DFT results

formula	system	method	remark	quadrupole coupling C_Q of ⁶⁷Zn [MHz]
a-InGaZnO4 at a low density of 5.53 g/cm³	Zn atom (bonded to 4 O at 1.89 to 1.99 Å), pristine structure from quench run 6	HSE06 on r2SCAN geometries	such values missed their lab check; a learned potential made the glass	31.4